tetragonal O$_6$SrTi$_2$Zr (P4/mmm), under 4 GPa | DFT (PBEsol) | atomic volume 11.2 Å^3/atom
monoclinic MoTaW$_2$ (C2/c) | DFT (PBEsol) | atomic volume 16.0 Å^3/atom
orthorhombic AlIO (Pmmn) | PET-OMAD-S+D3(BJ) (machine-learned potential) | atomic volume 18.1 Å^3/atom
hexagonal NbP (P$\bar{6}$m2) | PET-MAD-S 1.6 (machine-learned potential) | atomic volume 16.0 Å^3/atom
trigonal C$_3$Ge$_2$Pb$_5$ (P3m1) | DFT (r2SCAN) | atomic volume 23.8 Å^3/atom
CoNiGe2 (Pmn21) | DFT (PBEsol) | atomic volume 12.9 Å^3/atom
orthorhombic Mg3SSeTe (Imm2) | DFT (PBEsol) | atomic volume 27.0 Å^3/atom
tetragonal AlCuNi (I$\bar{4}$m2) | MACE-MPA-0 (machine-learned potential) | atomic volume 14.3 Å^3/atom